Relaxed structures from a DFT study of an N vacancy near the interface of pseudomorphic Al0.5Ga0.5N on GaN(0001)

They can include metastable forms and reference structures, such as a clean host or a free molecule. Learned potentials proposed many of the starting structures, and made any amorphous part.

A periodic cell (Al40Ga120N159, charge -2, net moment 1 μB), relaxed in r2SCAN:
319
Lattice="12.7344 0 0 0 11.0283 0 0 0 25.6158" pbc="T T T"
N 9.562 1.839 0.678
N 12.684 1.832 0.697
N 6.455 1.88 0.721
N 1.703 4.505 0.717
N 8.002 4.628 0.682
N 11.18 4.586 0.728
N 4.865 4.681 0.724
N 0.018 7.299 0.683
N 3.201 7.375 0.734
N 6.376 7.421 0.689
N 9.568 7.356 0.727
N 1.551 10.042 0.698
N 7.965 10.125 0.73
N 11.134 10.089 0.672
N 4.739 10.248 0.717
Ga 1.696 0.961 1.081
Ga 11.142 0.901 1.334
Ga 0.059 3.652 1.342
Ga 6.419 3.712 1.349
Ga 9.575 3.674 1.335
Ga 1.634 6.38 1.339
Ga 7.956 6.462 1.34
Ga 3.184 9.239 1.343
Ga 12.722 9.153 1.333
Ga 6.33 9.271 1.345
Ga 7.987 0.933 1.358
Ga 4.721 1.213 1.387
Ga 3.418 3.517 1.394
Ga 11.16 6.42 1.353
Ga 4.803 6.483 1.359
Ga 9.552 9.194 1.351
N 1.643 0.946 3.185
N 7.983 0.932 3.312
N 11.159 0.918 3.292
N 0.023 3.683 3.297
N 6.394 3.696 3.31
N 9.568 3.682 3.295
N 1.605 6.439 3.296
N 7.969 6.447 3.298
N 11.156 6.438 3.306
N 4.795 6.457 3.314
N 0.005 9.193 3.29
N 3.198 9.203 3.299
N 6.376 9.209 3.301
N 9.56 9.198 3.304
N 4.804 0.933 3.351
N 3.209 3.706 3.359
Ga 0.049 1.829 3.876
Ga 9.577 1.846 3.935
Ga 3.196 1.851 3.933
Ga 6.39 1.856 3.947
Ga 1.612 4.604 3.933
Ga 4.801 4.617 3.949
Ga 7.982 4.609 3.936
Ga 11.166 4.594 3.927
Ga 0.018 7.36 3.929
Ga 3.193 7.368 3.929
Ga 6.382 7.375 3.937
Ga 9.564 7.359 3.933
Ga 4.785 10.129 3.932
Ga 7.968 10.122 3.936
Ga 11.156 10.114 3.93
Ga 1.605 10.151 3.875
N 0.019 1.84 5.859
N 3.19 1.845 5.9
N 9.567 1.846 5.893
N 6.386 1.852 5.906
N 1.599 4.605 5.898
N 4.796 4.61 5.908
N 7.976 4.606 5.895
N 11.156 4.6 5.888
N 0.011 7.36 5.888
N 3.192 7.362 5.891
N 6.381 7.364 5.896
N 9.563 7.359 5.892
N 1.6 10.125 5.858
N 4.785 10.115 5.898
N 7.97 10.118 5.895
N 11.151 10.115 5.888
Ga 1.601 0.924 6.517
Ga 4.786 0.928 6.519
Ga 7.974 0.928 6.529
Ga 11.164 0.928 6.51
Ga 0.013 3.674 6.512
Ga 3.195 3.685 6.518
Ga 6.384 3.688 6.534
Ga 9.566 3.684 6.524
Ga 1.602 6.44 6.523
Ga 4.785 6.448 6.528
Ga 7.971 6.443 6.527
Ga 11.156 6.438 6.521
Ga 0.016 9.201 6.508
Ga 3.185 9.204 6.512
Ga 6.375 9.201 6.527
Ga 9.561 9.197 6.525
N 1.597 0.922 8.482
N 4.784 0.925 8.483
N 7.968 0.923 8.49
N 11.152 0.924 8.475
N 0.006 3.676 8.479
N 3.192 3.682 8.482
N 6.376 3.683 8.494
N 9.559 3.681 8.484
N 1.598 6.438 8.483
N 4.782 6.441 8.49
N 7.966 6.439 8.486
N 11.149 6.437 8.483
N 0.008 9.196 8.473
N 3.186 9.197 8.479
N 6.374 9.196 8.487
N 9.558 9.194 8.486
Ga 0.006 1.84 9.115
Ga 3.191 1.843 9.109
Ga 6.373 1.841 9.118
Ga 9.562 1.842 9.113
Ga 1.599 4.599 9.109
Ga 4.779 4.601 9.117
Ga 7.969 4.601 9.118
Ga 11.151 4.597 9.114
Ga 0.007 7.359 9.11
Ga 3.187 7.359 9.115
Ga 6.375 7.359 9.117
Ga 9.557 7.355 9.117
Ga 1.595 10.113 9.114
Ga 4.78 10.115 9.111
Ga 7.965 10.113 9.119
Ga 11.152 10.115 9.108
N 3.186 1.841 11.073
N 6.365 1.838 11.082
N 9.554 1.841 11.074
N 12.732 1.838 11.079
N 1.594 4.598 11.072
N 4.773 4.596 11.081
N 7.963 4.598 11.078
N 11.141 4.595 11.079
N 0.002 7.356 11.072
N 3.181 7.353 11.08
N 6.37 7.355 11.078
N 9.549 7.352 11.081
N 1.589 10.109 11.079
N 4.777 10.112 11.074
N 7.957 10.109 11.082
N 11.146 10.112 11.071
Ga 1.593 0.921 11.702
Ga 4.773 0.919 11.713
Ga 7.961 0.921 11.703
Ga 11.141 0.918 11.713
Ga 0.002 3.678 11.702
Ga 3.181 3.676 11.712
Ga 6.369 3.678 11.704
Ga 9.55 3.676 11.714
Ga 1.589 6.433 11.711
Ga 4.776 6.436 11.704
Ga 7.957 6.433 11.717
Ga 11.145 6.435 11.702
Ga 3.185 9.192 11.703
Ga 6.364 9.191 11.714
Ga 9.553 9.192 11.702
Ga 12.732 9.19 11.713
N 1.62 0.935 13.661
N 4.74 0.899 13.687
N 7.987 0.936 13.663
N 11.107 0.899 13.687
N 0.028 3.693 13.661
N 3.149 3.656 13.686
N 6.396 3.693 13.663
N 9.515 3.656 13.688
N 1.557 6.413 13.685
N 4.804 6.45 13.663
N 7.923 6.413 13.69
N 11.171 6.449 13.661
N 3.212 9.206 13.662
N 6.332 9.17 13.688
N 9.578 9.206 13.662
N 12.699 9.169 13.686
Al 3.179 1.836 14.263
Ga 6.364 1.837 14.275
Al 9.545 1.836 14.264
Ga 12.732 1.837 14.273
Al 1.588 4.593 14.262
Ga 4.773 4.594 14.276
Al 7.954 4.593 14.266
Ga 11.14 4.594 14.274
Ga 3.181 7.35 14.275
Al 12.73 7.348 14.262
Al 6.362 7.35 14.266
Ga 9.548 7.351 14.275
Ga 1.589 10.107 14.274
Al 4.771 10.107 14.263
Ga 7.956 10.108 14.275
Al 11.137 10.106 14.262
N 3.141 1.814 16.16
N 9.505 1.814 16.161
N 0.02 1.851 16.236
N 6.387 1.852 16.238
N 1.551 4.571 16.158
N 4.797 4.608 16.239
N 7.916 4.571 16.164
N 11.163 4.608 16.236
N 6.324 7.329 16.164
N 12.693 7.325 16.159
N 3.206 7.363 16.238
N 9.572 7.364 16.238
N 1.613 10.12 16.237
N 4.734 10.086 16.16
N 7.979 10.122 16.238
N 11.099 10.084 16.159
Al 1.586 0.916 16.797
Ga 4.758 0.909 16.803
Al 7.951 0.917 16.802
Ga 11.122 0.908 16.799
Ga 3.167 3.667 16.803
Al 6.361 3.673 16.805
Ga 9.533 3.667 16.804
Al 12.731 3.676 16.796
Ga 1.576 6.422 16.805
Al 4.771 6.429 16.805
Ga 7.941 6.424 16.807
Al 11.138 6.43 16.799
Al 3.181 9.186 16.798
Ga 6.349 9.181 16.807
Al 9.544 9.187 16.799
Ga 12.715 9.177 16.799
N 1.611 0.93 18.69
N 7.975 0.933 18.696
N 0.025 3.695 18.688
N 6.388 3.689 18.7
N 4.799 6.444 18.7
N 11.165 6.445 18.693
N 3.212 9.2 18.69
N 9.569 9.202 18.692
N 4.729 0.893 18.762
N 11.091 0.891 18.756
N 3.14 3.649 18.762
N 9.505 3.651 18.764
N 1.55 6.404 18.765
N 7.913 6.409 18.767
N 6.319 9.166 18.767
N 12.685 9.157 18.757
Al 3.165 1.827 19.329
Ga 6.355 1.834 19.345
Al 9.528 1.828 19.332
Ga 12.72 1.839 19.318
Al 1.58 4.582 19.34
Ga 4.767 4.59 19.347
Al 7.941 4.586 19.338
Ga 11.139 4.591 19.335
Ga 3.179 7.348 19.341
Al 6.349 7.344 19.341
Ga 9.546 7.349 19.337
Al 12.719 7.336 19.335
Ga 1.586 10.095 19.319
Al 4.756 10.103 19.34
Ga 7.951 10.107 19.338
Al 11.123 10.096 19.328
N 3.121 1.803 21.214
N 9.49 1.81 21.219
N 1.553 4.556 21.231
N 7.908 4.569 21.227
N 6.315 7.329 21.231
N 12.689 7.309 21.223
N 4.72 10.092 21.231
N 11.089 10.075 21.215
N 6.37 1.848 21.305
N 12.731 1.853 21.265
N 4.785 4.599 21.308
N 11.162 4.603 21.293
N 3.202 7.359 21.299
N 9.569 7.361 21.295
N 1.605 10.096 21.267
N 7.971 10.12 21.296
Al 1.554 0.895 21.811
Ga 4.727 0.916 21.897
Al 7.94 0.915 21.871
Ga 11.11 0.902 21.857
Ga 3.16 3.636 21.9
Al 6.357 3.672 21.878
Ga 9.528 3.662 21.869
Al 12.729 3.668 21.869
Ga 1.575 6.407 21.882
Al 4.765 6.427 21.878
Ga 7.934 6.424 21.873
Al 11.135 6.423 21.87
Al 3.173 9.184 21.871
Ga 6.333 9.187 21.882
Al 9.537 9.184 21.868
Ga 12.707 9.164 21.86
N 1.526 0.877 23.662
N 7.969 0.937 23.755
N 11.069 0.879 23.804
N 0.037 3.686 23.757
N 6.401 3.699 23.761
N 9.509 3.651 23.822
N 1.561 6.38 23.839
N 4.803 6.449 23.762
N 7.91 6.419 23.826
N 11.167 6.437 23.759
N 12.668 9.13 23.808
N 3.209 9.207 23.759
N 6.301 9.188 23.837
N 9.563 9.202 23.756
N 4.682 0.921 23.863
N 3.145 3.592 23.868
Ga 6.35 1.847 24.41
Al 9.527 1.828 24.403
Ga 12.698 1.821 24.377
Al 1.607 4.55 24.443
Ga 4.777 4.588 24.414
Al 7.954 4.597 24.407
Ga 11.15 4.583 24.4
Ga 9.55 7.349 24.398
Al 12.727 7.318 24.408
Ga 3.185 7.353 24.407
Al 6.348 7.364 24.413
Ga 1.56 10.077 24.379
Al 4.738 10.14 24.443
Ga 7.946 10.115 24.401
Al 11.122 10.09 24.395
Al 3.026 1.74 24.464

A periodic cell (Al40Ga120N159, charge -3), relaxed in r2SCAN:
319
Lattice="12.7344 0 0 0 11.0283 0 0 0 25.6158" pbc="T T T"
N 1.553 4.641 0.642
N 9.548 1.814 0.69
N 4.815 4.645 0.692
N 7.953 4.561 0.678
N 11.149 4.561 0.725
N 3.185 7.327 0.713
N 6.387 7.343 0.674
N 9.552 7.338 0.726
N 12.71 7.337 0.674
N 1.568 10.012 0.714
N 4.796 10.014 0.669
N 7.964 10.105 0.728
N 11.136 10.102 0.681
N 0.123 1.788 0.759
N 6.249 1.789 0.761
Ga 3.187 3.56 1.071
Ga 11.189 0.909 1.342
Ga 0.044 3.647 1.34
Ga 6.337 3.647 1.341
Ga 9.544 3.65 1.34
Ga 1.58 6.427 1.332
Ga 4.787 6.438 1.345
Ga 7.951 6.402 1.334
Ga 11.148 6.406 1.347
Ga 3.188 9.155 1.345
Ga 6.377 9.167 1.344
Ga 12.71 9.162 1.344
Ga 1.863 0.807 1.401
Ga 4.504 0.806 1.394
Ga 7.914 0.916 1.355
Ga 9.555 9.187 1.354
N 3.182 3.618 3.175
N 7.961 0.903 3.303
N 11.141 0.901 3.295
N 0.002 3.657 3.293
N 6.37 3.657 3.294
N 9.549 3.658 3.295
N 1.59 6.413 3.288
N 4.776 6.416 3.296
N 7.958 6.411 3.29
N 11.142 6.413 3.299
N 3.185 9.165 3.305
N 6.369 9.165 3.301
N 9.552 9.175 3.304
N 12.727 9.164 3.301
N 1.58 0.886 3.359
N 4.787 0.885 3.356
Ga 0.001 1.818 3.928
Ga 3.184 1.82 3.932
Ga 6.364 1.818 3.931
Ga 9.552 1.82 3.929
Ga 1.621 4.554 3.881
Ga 4.747 4.554 3.877
Ga 7.954 4.575 3.93
Ga 11.147 4.573 3.926
Ga 0.001 7.326 3.935
Ga 3.182 7.328 3.93
Ga 6.367 7.327 3.935
Ga 9.549 7.333 3.929
Ga 1.589 10.078 3.948
Ga 7.955 10.093 3.935
Ga 11.144 10.094 3.938
Ga 4.777 10.08 3.952
N 3.182 1.827 5.898
N 6.37 1.825 5.895
N 9.55 1.822 5.888
N 12.728 1.825 5.893
N 1.598 4.575 5.859
N 4.767 4.574 5.857
N 7.958 4.58 5.887
N 11.142 4.58 5.885
N 3.182 7.333 5.888
N 6.367 7.334 5.891
N 9.549 7.338 5.887
N 12.733 7.334 5.891
N 1.59 10.085 5.904
N 4.774 10.085 5.907
N 7.957 10.095 5.893
N 11.142 10.095 5.894
Ga 1.589 0.905 6.519
Ga 4.775 0.905 6.519
Ga 7.958 0.907 6.527
Ga 11.142 0.907 6.526
Ga 0.005 3.664 6.513
Ga 3.183 3.663 6.518
Ga 6.359 3.664 6.514
Ga 9.55 3.661 6.521
Ga 1.592 6.408 6.512
Ga 4.773 6.408 6.512
Ga 7.959 6.417 6.524
Ga 11.14 6.416 6.523
Ga 3.182 9.168 6.534
Ga 6.368 9.172 6.53
Ga 9.549 9.176 6.526
Ga 12.732 9.171 6.529
N 1.591 0.908 8.485
N 4.775 0.908 8.482
N 7.959 0.909 8.488
N 11.142 0.909 8.486
N 0.002 3.668 8.479
N 3.183 3.668 8.48
N 6.364 3.668 8.48
N 9.55 3.666 8.481
N 1.591 6.42 8.476
N 4.775 6.42 8.478
N 7.96 6.423 8.482
N 11.141 6.423 8.485
N 3.183 9.177 8.494
N 6.369 9.178 8.488
N 9.55 9.18 8.487
N 12.732 9.179 8.487
Ga -0.001 1.829 9.114
Ga 3.184 1.829 9.111
Ga 6.364 1.83 9.114
Ga 9.551 1.83 9.117
Ga 1.593 4.586 9.114
Ga 4.773 4.585 9.117
Ga 7.958 4.585 9.113
Ga 11.142 4.584 9.115
Ga 0.001 7.341 9.114
Ga 3.182 7.337 9.116
Ga 6.366 7.341 9.114
Ga 9.549 7.342 9.119
Ga 1.589 10.099 9.118
Ga 4.776 10.101 9.116
Ga 7.957 10.099 9.121
Ga 11.142 10.101 9.118
N 3.183 1.836 11.075
N 6.362 1.834 11.082
N 9.55 1.836 11.078
N 12.729 1.834 11.081
N 1.591 4.593 11.077
N 4.77 4.59 11.083
N 7.959 4.593 11.076
N 11.137 4.59 11.081
N 0 7.349 11.077
N 3.178 7.346 11.082
N 6.366 7.349 11.077
N 9.546 7.347 11.084
N 1.586 10.104 11.084
N 4.775 10.107 11.078
N 7.954 10.104 11.085
N 11.142 10.107 11.079
Ga 1.591 0.918 11.703
Ga 4.771 0.915 11.714
Ga 7.958 0.917 11.705
Ga 11.138 0.915 11.715
Ga -0.001 3.674 11.704
Ga 3.179 3.671 11.714
Ga 6.367 3.674 11.704
Ga 9.546 3.672 11.715
Ga 1.587 6.428 11.715
Ga 4.774 6.431 11.705
Ga 7.954 6.428 11.715
Ga 11.142 6.43 11.704
Ga 3.183 9.188 11.703
Ga 6.363 9.186 11.715
Ga 9.55 9.188 11.707
Ga 12.73 9.186 11.715
N 1.624 0.94 13.665
N 4.743 0.904 13.691
N 7.991 0.94 13.667
N 11.11 0.903 13.692
N 0.031 3.697 13.666
N 3.151 3.661 13.691
N 6.399 3.697 13.666
N 9.518 3.66 13.692
N 1.559 6.418 13.692
N 7.927 6.417 13.692
N 4.808 6.455 13.667
N 11.174 6.454 13.666
N 3.215 9.212 13.665
N 6.335 9.175 13.692
N 9.582 9.211 13.668
N 12.701 9.175 13.692
Ga 0.001 1.841 14.274
Al 3.183 1.841 14.264
Ga 6.369 1.841 14.275
Al 9.55 1.841 14.266
Al 1.59 4.598 14.264
Ga 4.777 4.599 14.274
Al 7.958 4.598 14.264
Ga 11.143 4.599 14.275
Ga 3.185 7.358 14.274
Al 6.367 7.356 14.264
Ga 9.552 7.356 14.276
Al 12.732 7.356 14.264
Ga 1.593 10.114 14.275
Al 4.774 10.113 14.264
Ga 7.96 10.114 14.277
Al 11.141 10.113 14.267
N 3.148 1.827 16.163
N 9.516 1.826 16.166
N 0.028 1.862 16.24
N 6.396 1.862 16.24
N 1.555 4.584 16.163
N 4.805 4.621 16.24
N 7.925 4.584 16.163
N 11.17 4.621 16.241
N 6.334 7.343 16.163
N 12.697 7.343 16.163
N 3.212 7.381 16.239
N 9.579 7.378 16.242
N 1.62 10.136 16.241
N 4.74 10.099 16.163
N 7.988 10.136 16.244
N 11.107 10.099 16.166
Al 1.594 0.931 16.799
Ga 4.766 0.923 16.803
Al 7.962 0.931 16.803
Ga 11.133 0.923 16.807
Al 0.001 3.685 16.797
Ga 3.174 3.68 16.8
Al 6.372 3.685 16.797
Ga 9.541 3.679 16.805
Ga 1.582 6.44 16.797
Al 4.779 6.448 16.794
Ga 7.95 6.437 16.803
Al 11.145 6.444 16.799
Al 3.187 9.205 16.802
Ga 6.357 9.196 16.805
Al 9.554 9.202 16.802
Ga 12.725 9.196 16.806
N 1.626 0.955 18.692
N 7.993 0.954 18.699
N 0.03 3.705 18.689
N 6.407 3.705 18.69
N 4.812 6.474 18.686
N 11.176 6.466 18.694
N 3.218 9.23 18.697
N 9.585 9.224 18.698
N 4.741 0.915 18.764
N 11.109 0.914 18.77
N 3.15 3.674 18.761
N 9.517 3.667 18.768
N 1.556 6.434 18.756
N 7.926 6.426 18.765
N 6.333 9.189 18.769
N 12.701 9.189 18.768
Al 9.545 1.847 19.342
Ga 0.01 1.854 19.341
Al 3.178 1.851 19.331
Ga 6.371 1.853 19.341
Al 1.578 4.611 19.316
Ga 4.79 4.619 19.317
Al 7.954 4.604 19.334
Ga 11.149 4.611 19.334
Ga 3.19 7.374 19.326
Al 6.363 7.366 19.33
Ga 9.557 7.369 19.335
Al 12.727 7.366 19.331
Ga 1.599 10.134 19.343
Al 4.769 10.127 19.341
Ga 7.967 10.129 19.34
Al 11.136 10.122 19.339
N 3.146 1.845 21.216
N 9.513 1.828 21.233
N 1.535 4.604 21.195
N 7.924 4.587 21.222
N 6.336 7.355 21.216
N 12.691 7.354 21.217
N 4.737 10.118 21.233
N 11.103 10.108 21.228
N 0.038 1.868 21.302
N 6.39 1.868 21.302
N 4.824 4.643 21.266
N 11.17 4.626 21.293
N 3.214 7.392 21.282
N 9.581 7.386 21.295
N 7.991 10.147 21.298
N 1.623 10.157 21.304
Ga 3.173 3.72 21.81
Ga 4.746 0.945 21.898
Al 7.956 0.939 21.883
Ga 11.138 0.931 21.883
Al 1.613 0.953 21.896
Al 0.003 3.693 21.865
Al 6.37 3.692 21.866
Ga 9.54 3.683 21.872
Ga 7.947 6.441 21.867
Al 11.146 6.449 21.867
Ga 1.578 6.452 21.854
Al 4.782 6.461 21.854
Al 3.187 9.213 21.869
Ga 6.357 9.206 21.868
Al 9.554 9.208 21.872
Ga 12.724 9.206 21.869
N 3.146 3.769 23.721
N 4.819 6.493 23.736
N 11.12 0.915 23.838
N 1.671 0.983 23.799
N 7.981 0.956 23.775
N 0.035 3.704 23.751
N 6.402 3.702 23.752
N 9.515 3.661 23.823
N 7.923 6.419 23.819
N 1.547 6.453 23.8
N 11.177 6.461 23.755
N 3.218 9.227 23.75
N 6.332 9.193 23.814
N 9.586 9.222 23.761
N 12.697 9.192 23.815
N 4.697 0.941 23.865
Ga 6.34 1.85 24.438
Al 9.546 1.841 24.415
Ga 0.038 1.85 24.436
Al 1.575 4.637 24.378
Ga 4.791 4.64 24.374
Al 7.951 4.592 24.404
Ga 11.151 4.599 24.399
Ga 3.188 7.371 24.388
Al 6.366 7.37 24.401
Ga 9.555 7.36 24.398
Al 12.725 7.37 24.402
Ga 1.604 10.13 24.407
Al 4.762 10.122 24.414
Ga 7.961 10.124 24.402
Al 11.14 10.119 24.408
Al 3.181 2.01 24.462

A periodic cell (Al40Ga120N159, charge -3), relaxed in r2SCAN:
319
Lattice="12.7344 0 0 0 11.0283 0 0 0 25.6158" pbc="T T T"
N 4.814 10.041 0.643
N 6.423 1.834 0.692
N 9.535 1.839 0.673
N 12.643 1.88 0.716
N 7.921 4.586 0.676
N 11.099 4.63 0.725
N 1.503 4.679 0.674
N 6.343 7.3 0.679
N 3.168 7.376 0.73
N 9.536 7.356 0.723
N 12.723 7.419 0.684
N 7.965 10.092 0.714
N 11.136 10.122 0.679
N 4.66 4.506 0.76
N 1.627 10.257 0.759
Ga 4.673 0.966 1.071
Ga 7.959 0.908 1.345
Ga 11.112 0.926 1.344
Ga 6.318 3.654 1.34
Ga 9.514 3.674 1.333
Ga 12.694 3.711 1.349
Ga 4.731 6.386 1.35
Ga 7.939 6.415 1.339
Ga 1.565 6.473 1.346
Ga 3.193 9.242 1.341
Ga 6.364 9.156 1.331
Ga 9.559 9.194 1.349
Ga 0.026 9.27 1.343
Ga 1.643 1.224 1.395
Ga 2.941 3.512 1.393
Ga 11.144 6.469 1.35
N 4.724 0.945 3.176
N 7.941 0.922 3.296
N 11.117 0.93 3.301
N 6.348 3.684 3.294
N 9.528 3.682 3.291
N 12.71 3.696 3.307
N 4.761 6.442 3.3
N 7.944 6.437 3.294
N 11.131 6.45 3.302
N 1.571 6.455 3.303
N 3.171 9.204 3.295
N 6.356 9.194 3.286
N 9.544 9.199 3.301
N 12.721 9.209 3.296
N 1.56 0.933 3.354
N 3.156 3.708 3.357
Ga 6.315 1.831 3.877
Ga 9.525 1.846 3.935
Ga 3.17 1.852 3.932
Ga 12.708 1.855 3.946
Ga 4.755 4.604 3.93
Ga 7.935 4.596 3.93
Ga 11.118 4.608 3.932
Ga 3.171 7.369 3.928
Ga 6.35 7.361 3.928
Ga 9.534 7.36 3.932
Ga 12.72 7.375 3.936
Ga 1.581 10.128 3.928
Ga 7.944 10.114 3.926
Ga 11.132 10.123 3.938
Ga 4.76 10.153 3.879
Ga 1.566 4.618 3.952
N 3.174 1.845 5.898
N 6.345 1.841 5.857
N 9.533 1.847 5.891
N 12.712 1.852 5.904
N 1.569 4.61 5.908
N 4.766 4.606 5.895
N 7.943 4.601 5.887
N 11.123 4.606 5.891
N 3.172 7.362 5.888
N 6.354 7.361 5.886
N 9.536 7.36 5.889
N 12.719 7.364 5.894
N 1.58 10.115 5.894
N 4.765 10.126 5.858
N 7.947 10.115 5.884
N 11.13 10.119 5.895
Ga 1.579 0.928 6.519
Ga 4.764 0.925 6.518
Ga 7.935 0.928 6.511
Ga 11.125 0.928 6.529
Ga 3.171 3.686 6.518
Ga 6.351 3.675 6.513
Ga 9.534 3.684 6.525
Ga 12.715 3.688 6.534
Ga 1.58 6.448 6.528
Ga 4.763 6.441 6.524
Ga 7.944 6.439 6.521
Ga 11.128 6.443 6.527
Ga 3.178 9.204 6.513
Ga 6.349 9.202 6.509
Ga 9.537 9.198 6.525
Ga 12.725 9.201 6.528
N 1.582 0.925 8.485
N 4.769 0.923 8.48
N 7.948 0.924 8.477
N 11.132 0.924 8.487
N 3.175 3.682 8.482
N 6.359 3.677 8.48
N 9.542 3.681 8.484
N 12.723 3.683 8.495
N 1.584 6.442 8.487
N 4.768 6.439 8.486
N 7.951 6.437 8.481
N 11.134 6.439 8.488
N 3.179 9.197 8.48
N 6.358 9.196 8.473
N 9.542 9.194 8.486
N 12.726 9.196 8.487
Ga 3.177 1.843 9.11
Ga 6.357 1.841 9.116
Ga 9.54 1.842 9.114
Ga 12.725 1.842 9.119
Ga 1.586 4.602 9.115
Ga 4.767 4.598 9.113
Ga 7.949 4.599 9.113
Ga 11.131 4.6 9.122
Ga 3.176 7.359 9.116
Ga 6.36 7.359 9.111
Ga 9.54 7.356 9.118
Ga 12.727 7.359 9.118
Ga 1.585 10.114 9.115
Ga 4.77 10.115 9.113
Ga 7.947 10.114 9.112
Ga 11.135 10.114 9.117
N 3.181 1.841 11.075
N 6.36 1.838 11.082
N 9.547 1.841 11.077
N 12.727 1.838 11.084
N 1.589 4.598 11.078
N 4.768 4.595 11.08
N 7.956 4.598 11.076
N 11.134 4.596 11.086
N 3.176 7.353 11.082
N 6.365 7.356 11.075
N 9.543 7.352 11.083
N 12.731 7.355 11.08
N 1.585 10.109 11.082
N 4.773 10.112 11.076
N 7.951 10.11 11.079
N 11.14 10.112 11.079
Ga 1.59 0.921 11.703
Ga 4.769 0.919 11.713
Ga 7.956 0.92 11.704
Ga 11.136 0.919 11.715
Ga 3.178 3.676 11.713
Ga 6.364 3.678 11.703
Ga 9.543 3.676 11.715
Ga 12.732 3.678 11.705
Ga 1.586 6.433 11.716
Ga 4.773 6.435 11.701
Ga 7.952 6.433 11.713
Ga 11.14 6.436 11.707
Ga 3.182 9.192 11.704
Ga 6.361 9.19 11.713
Ga 9.548 9.192 11.703
Ga 12.729 9.19 11.715
N 1.627 0.936 13.665
N 4.746 0.898 13.691
N 7.995 0.935 13.665
N 11.114 0.899 13.692
N 0.035 3.693 13.667
N 3.154 3.655 13.69
N 6.402 3.692 13.665
N 9.522 3.656 13.692
N 1.562 6.412 13.692
N 4.81 6.449 13.664
N 7.93 6.412 13.69
N 11.178 6.45 13.668
N 3.218 9.206 13.666
N 6.338 9.169 13.69
N 9.586 9.206 13.665
N 12.706 9.169 13.692
Ga 0.005 1.837 14.276
Al 3.186 1.836 14.264
Ga 6.372 1.837 14.274
Al 9.555 1.836 14.264
Al 1.594 4.592 14.266
Ga 4.779 4.594 14.273
Al 7.962 4.592 14.263
Ga 11.148 4.594 14.277
Al 0.003 7.35 14.267
Ga 3.188 7.35 14.275
Al 6.369 7.348 14.263
Ga 9.555 7.351 14.275
Ga 1.596 10.108 14.274
Al 4.778 10.106 14.263
Ga 7.964 10.107 14.273
Al 11.146 10.107 14.265
N 3.157 1.814 16.162
N 9.527 1.814 16.162
N 0.038 1.851 16.242
N 6.405 1.851 16.239
N 1.564 4.57 16.165
N 4.81 4.607 16.238
N 7.932 4.571 16.162
N 11.181 4.607 16.244
N 6.339 7.325 16.161
N 12.708 7.328 16.166
N 3.219 7.362 16.241
N 9.588 7.364 16.241
N 1.628 10.122 16.239
N 4.748 10.083 16.162
N 7.997 10.12 16.238
N 11.117 10.085 16.164
Al 1.604 0.916 16.799
Ga 4.775 0.908 16.8
Al 7.973 0.915 16.794
Ga 11.145 0.909 16.805
Al 0.013 3.673 16.805
Ga 3.182 3.666 16.803
Al 6.377 3.675 16.796
Ga 9.55 3.667 16.803
Ga 1.59 6.421 16.808
Al 4.785 6.428 16.8
Ga 7.958 6.423 16.803
Al 11.155 6.431 16.802
Ga 0 9.181 16.806
Al 3.192 9.185 16.797
Ga 6.368 9.177 16.798
Al 9.564 9.187 16.799
N 1.64 0.932 18.692
N 8.013 0.93 18.686
N 0.049 3.688 18.701
N 6.411 3.695 18.689
N 4.819 6.442 18.694
N 11.19 6.447 18.697
N 3.225 9.199 18.689
N 9.601 9.203 18.692
N 4.757 0.889 18.761
N 11.128 0.893 18.767
N 3.161 3.648 18.764
N 9.53 3.651 18.764
N 1.569 6.403 18.772
N 7.938 6.406 18.764
N 6.35 9.156 18.757
N 12.716 9.165 18.768
Ga 0.026 1.833 19.344
Al 3.192 1.826 19.331
Ga 6.395 1.838 19.317
Al 9.563 1.828 19.33
Al 1.602 4.581 19.345
Ga 4.789 4.588 19.34
Al 7.965 4.584 19.332
Ga 11.162 4.593 19.337
Al 0.008 7.343 19.339
Ga 3.202 7.347 19.338
Al 6.371 7.335 19.333
Ga 9.569 7.349 19.335
Ga 1.613 10.11 19.341
Al 4.783 10.088 19.317
Ga 7.979 10.104 19.326
Al 11.153 10.099 19.335
N 3.172 1.802 21.216
N 9.538 1.81 21.216
N 1.577 4.558 21.237
N 7.934 4.564 21.22
N 6.339 7.307 21.221
N 12.713 7.328 21.228
N 4.755 10.053 21.196
N 11.125 10.079 21.224
N 0.059 1.846 21.306
N 6.433 1.854 21.265
N 4.809 4.594 21.301
N 11.188 4.608 21.296
N 3.227 7.357 21.295
N 9.594 7.361 21.293
N 1.641 10.129 21.301
N 8.006 10.114 21.283
Ga 4.808 0.886 21.811
Al 1.633 0.922 21.897
Al 7.987 0.91 21.854
Ga 11.154 0.906 21.868
Ga 3.188 3.635 21.902
Al 0.018 3.671 21.875
Al 6.381 3.668 21.865
Ga 9.553 3.662 21.867
Ga 1.595 6.417 21.874
Al 4.786 6.415 21.879
Ga 7.961 6.415 21.868
Al 11.162 6.432 21.872
Ga 0.013 9.185 21.879
Al 3.201 9.182 21.867
Ga 6.374 9.163 21.856
Al 9.572 9.184 21.866
N 4.836 0.836 23.722
N 8.033 0.921 23.736
N 11.131 0.895 23.814
N 1.687 0.959 23.798
N 9.521 3.65 23.819
N 0.038 3.697 23.757
N 6.403 3.688 23.751
N 1.565 6.407 23.819
N 4.808 6.423 23.769
N 7.935 6.397 23.818
N 11.192 6.458 23.761
N 6.362 9.129 23.803
N 3.229 9.203 23.753
N 9.608 9.203 23.753
N 12.727 9.184 23.832
N 3.154 3.595 23.87
Ga 0.026 1.844 24.409
Ga 6.412 1.823 24.374
Al 9.566 1.828 24.401
Al 1.588 4.584 24.42
Ga 4.764 4.559 24.437
Al 7.952 4.579 24.403
Ga 11.151 4.6 24.4
Al 6.366 7.318 24.406
Ga 9.561 7.35 24.395
Al 0.011 7.362 24.41
Ga 3.192 7.351 24.404
Ga 1.628 10.14 24.436
Al 4.806 10.069 24.379
Ga 7.978 10.097 24.387
Al 11.155 10.109 24.405
Al 3.329 1.744 24.47
